Simulation summary

compound; symmetry; system; theory; remark; result
NbC; Fm-3m; Ga migration by the vacancy mechanism, on Nb's site, paired with a vacancy of Nb; PBEsol on r2SCAN geometries; "the same calculation in r2SCAN missed its lab check; the ideal crystal is unstable in this method"; activation energy of diffusion at a fixed vacancy concentration 4.56 eV
2H-aluminium nitride; -; hydrogen–titanium complex (H_i–Ti_Al), net spin 1 μB at charge +1 and 0 μB at charge 0, in a metastable form at charge +1; DFT (r2SCAN); one charge is never the lowest (negative U); "ΔQ (+1/0) 1.24 amu^½ Å; maximum atomic displacement between charge states +1 and 0 0.21 angstrom"
cubic AuAl2 (gold dialuminide); Fm-3m; germanium diffusion by exchange with a vacancy, on Al's site, paired with a vacancy of Al; PBEsol on r2SCAN geometries; the same calculation in r2SCAN missed its lab check; activation energy of diffusion at a fixed vacancy concentration 0.73 eV
gaseous SeCl(NHtBu); -; name: (tert-butylamido)chloroselenium; ωB97M-V//ωB97X-D3(BJ); -; "Se 4p contribution to the orbital from which the electron is removed in vertical ionisation 76 %; Cl 3p contribution to the orbital from which the electron is removed in vertical ionisation 19 %; √⟨r²⟩ of the orbital emptied upon vertical ionization 1.7 angstrom"
amorphous indium gallium zinc oxide with an atomic ratio of In:Ga:Zn = 1:3:2; -; O atom (of those within 4 Å) whose 1s level changes most at an O vacancy (charge +2); r2SCAN ΔSCF; "not checked against measurements; a learned potential made the glass; without the cell's charged background, about 0.2 eV higher per unit of positive charge; some sites include a lasting rearrangement of the glass"; "mean O 1s core-level binding-energy shift over the 6 sites bonded to 1 In, 2 Ga and 1 Zn (relative to the O mean in the defect-free film) 0.62 eV; mean O 1s core-level binding-energy shift over the 3 sites bonded to 1 In, 1 Ga and 1 Zn (relative to the O mean in the defect-free film) -0.07 eV; mean O 1s core-level binding-energy shift over the 3 sites bonded to 1 In, 1 Ga and 2 Zn (relative to the O mean in the defect-free film) 0.59 eV"
Ag_n (n = 3) on O-precovered W(110) (½ ML O in threefold hollows, 2×1 periodicity); -; unreacted with the surface; RPBE; the same calculation in r2SCAN+rVV10 missed its lab check; heaped or upright minus flat-lying energy difference 0.27 eV
amorphous SiO2 with an areal OH density of 4.1 groups/nm²; -; "reaction O-H* + O-ZnCl* → (O)2Zn* + HCl (later ligand exchange; following O-H* + ZnCl2 → O-ZnCl* + HCl; the grafted Zn is bonded to one O and one OH of the surface), 1.45 nm² cell"; r2SCAN+rVV10; "not checked against measurements; one patch of a glass that a learned potential made"; ΔE_rxn (separated products, best site found) 1.84 eV
Hf0.5Zr0.5O2 (polar orthorhombic Pca2₁) doped with Mg on 3.12% of the cation sublattice and charge-balanced by vacancies on 1.56% of O sites; -; (001) film at +3% biaxial strain, one quasi-random Zr16Hf15MgO63 cell, uniform polarization reversal with the polar and spacer layers swapping roles; r2SCAN+rVV10; "not checked against measurements; the path passes a structure below both polar states"; energy barrier to polarisation reversal, ΔEb 7.5 meV per formula unit